According to HSEsol, a neutral Ge-on-Co antisite (6-fold site) in Ti4Co7Ge3Si3 (R3m) (34-atom cell) has a density of states N(E) averaged over approximately EF ± 0.4 eV of 0.466 states/eV per atom.
At the r²SCAN level, Y4TaN5 (I4) shows a density of states N(E) averaged over approximately EF ± 0.4 eV of 0.223 states/eV per atom.
At the DFT-LDA level, Pt on the Co site in CoAg2Al2 (R3m, #160) (on 1 of 7 sublattice sites) shows a density of states N(E) averaged over approximately EF ± 0.4 eV of 0.643 states/eV per atom, a spin polarisation of the electronic states near the Fermi level of -34.27 %, a total magnetic moment per cell of 6.493 μ_B and a highest spin magnetic moment among all atomic sites of 1.065 μ_B.
According to r2SCAN+rVV10, S on the B site in ThRh2B2C (I4/mmm, #139) (on 1 of 10 sublattice sites) has a density of states N(E) averaged over approximately EF ± 0.4 eV of 0.282 states/eV per atom.
According to r2SCAN+SOC, La2Pd3RuGe4 (P-4m2, #115) has a density of states N(E) averaged over approximately EF ± 0.4 eV of 0.464 states/eV per atom.
According to MVS, neutral Au on the Pd site in Zr2PdAu (P4/mmm, #123) (32-atom simulation cell) has a density of states N(E) averaged over approximately EF ± 0.4 eV of 0.987 states/eV per atom.
At the GGA-PBEsol level, Pd substituting for Sn in α-Sn (Fd-3m) (1 in 32) shows a density of states N(E) averaged over approximately EF ± 0.4 eV of 0.263 states/eV per atom.
At the r²SCAN level, ScNiAl4 (P21/m, #11) shows a density of states N(E) averaged over approximately EF ± 0.4 eV of 0.302 states/eV per atom.
At the GGA-PBEsol level, Co6Mg3AlSi2 (Immm) shows a density of states N(E) averaged over approximately EF ± 0.4 eV of 0.416 states/eV per atom, a Voigt–Reuss–Hill shear modulus of 109.1 GPa, an E_VRH of 269.8 GPa, a Γ-point frequency of the computational cell's topmost phonon branch of 414.5 cm⁻¹, a formation energy referenced to the Fm-3m phases of Co2MgSi and Co2MgAl of -21.63 meV per atom and a Poisson's ratio from the Hill-averaged bulk and shear moduli of 0.237.
According to HSE03, a neutral missing Zr atom (12-fold site) in Zr3B4 (Immm, #71) (35-atom simulation cell) has a density of states N(E) averaged over approximately EF ± 0.4 eV of 0.441 states/eV per atom.
According to optPBE-vdW, Cu on the Ni site in Sc3NiAu2 (P4/mmm, #123) (on 1 of 4 sublattice sites) has a density of states N(E) averaged over approximately EF ± 0.4 eV of 0.843 states/eV per atom.
At the GGA-PBEsol level, Li on the Hg site in CdHg2Te3 (F222, #22) (on 1 of 10 sublattice sites) shows a density of states N(E) averaged over approximately EF ± 0.4 eV of 0.348 states/eV per atom.
At the r2SCAN-L level, a neutral Te-on-W antisite (site 1 of 2) in W2TiMoTe8 (Pmm2) (24-atom cell) shows a density of states N(E) averaged over approximately EF ± 0.4 eV of 0.580 states/eV per atom.
According to N12, Pb on the Ga site in MgGa3 (Pm-3m, #221) (on 1 of 24 sublattice sites) (remark: doubtful) has a density of states N(E) averaged over approximately EF ± 0.4 eV of 0.400 states/eV per atom.
According to r²SCAN, Ti6Co2NiPd3 (Cmmm, #65) has a density of states N(E) averaged over approximately EF ± 0.4 eV of 1.143 states/eV per atom, a Voigt–Reuss–Hill shear modulus of 47.33 GPa, an E_VRH of 130.2 GPa, a Poisson's ratio from the Hill-averaged bulk and shear moduli of 0.376, a longitudinal sound velocity vl (polycrystalline) of 5.572 km/s and a vt (polycrystal) of 2.485 km/s.
At the GGA-PBEsol level, CaLa4Te5 (I4/m, #87) shows a density of states N(E) averaged over approximately EF ± 0.4 eV of 0.601 states/eV per atom.
At the HSE level, Mg substituting for Zn in LaZnC (C2/m) (1 in 8) shows a density of states N(E) averaged over approximately EF ± 0.4 eV of 0.547 states/eV per atom.
At the HSE12 level, a neutral missing Rh atom (next to 12 Rh) in MoRh7 (Fm-3m, #225) (32-atom simulation cell) shows a density of states N(E) averaged over approximately EF ± 0.4 eV of 0.636 states/eV per atom.
According to TM, W on the Mo site (next to 8 Mo) in Ta3Mo5 (Im-3m, #229) (on 1 of 20 sublattice sites) has a density of states N(E) averaged over approximately EF ± 0.4 eV of 0.592 states/eV per atom.
According to GGA-PBEsol, Sc5Te8 (C2/m) has a density of states N(E) averaged over approximately EF ± 0.4 eV of 0.272 states/eV per atom.
At the HISS level, a neutral Cu vacancy (site 7 of 7) in Cu14AlSn (Amm2) (48-atom cell) shows a density of states N(E) averaged over approximately EF ± 0.4 eV of 0.218 states/eV per atom.
At the N12 level, As on the Al site in Ti3AlC (Pm-3m, #221) (14.3% As substitution) shows a density of states N(E) averaged over approximately EF ± 0.4 eV of 0.767 states/eV per atom.
At the GGA-PBEsol level, P on the Se site in Cu3AsSe4 (P-43m, #215) (12.5% P substitution) shows a density of states N(E) averaged over approximately EF ± 0.4 eV of 0.465 states/eV per atom.
According to GGA-PBEsol, Hf3In5 (Cmmm, #65) has a density of states N(E) averaged over approximately EF ± 0.4 eV of 0.527 states/eV per atom, a Voigt–Reuss–Hill shear modulus of 50.27 GPa, an E_VRH of 128.5 GPa, a Γ-point frequency of the computational cell's topmost phonon branch of 168.5 cm⁻¹, a Poisson's ratio from the Hill-averaged bulk and shear moduli of 0.278 and a longitudinal sound velocity vl (polycrystalline) of 3.879 km/s.
At the GAM level, I on the Te site in AgCu2SbTe4 (I-42m, #121) (on 1 of 20 sublattice sites) shows a density of states N(E) averaged over approximately EF ± 0.4 eV of 0.442 states/eV per atom.
According to r²SCAN, Al5N4As (Cm, #8) has a density of states N(E) averaged over approximately EF ± 0.4 eV of 0.089 states/eV per atom.
According to r²SCAN, Mn4AuC2As (P-6m2) has a density of states N(E) averaged over approximately EF ± 0.4 eV of 0.430 states/eV per atom, a spin polarisation of the electronic states near the Fermi level of -14.93 % and a highest spin magnetic moment among all atomic sites of 2.739 μ_B.
At the GGA-PBEsol level, Zn on the Pt site in La4Pt (I4/m, #87) (on 1 of 5 sublattice sites) shows a density of states N(E) averaged over approximately EF ± 0.4 eV of 1.285 states/eV per atom.
According to r²SCAN, Na substituting for Zr (14-fold site) in Zr6RuBi2 (P31m) (1 in 18) has a density of states N(E) averaged over approximately EF ± 0.4 eV of 0.767 states/eV per atom.
According to GGA-PBEsol, a neutral missing Pt atom in RhPt2Zn (I4/mmm, #139) (32-atom simulation cell) has a density of states N(E) averaged over approximately EF ± 0.4 eV of 0.978 states/eV per atom and a highest spin magnetic moment among all atomic sites of 0.000 μ_B.
According to SG4, Ge on the Al site (next to 4 Ag and 8 Al) in NiAgAl3 (I4mm, #107) (on 1 of 15 sublattice sites) has a density of states N(E) averaged over approximately EF ± 0.4 eV of 0.409 states/eV per atom.
At the r2SCAN+SOC level, Si on the Ge site in K4Au7Ge2 (R-3m, #166) (on 1 of 4 sublattice sites) shows a density of states N(E) averaged over approximately EF ± 0.4 eV of 0.233 states/eV per atom.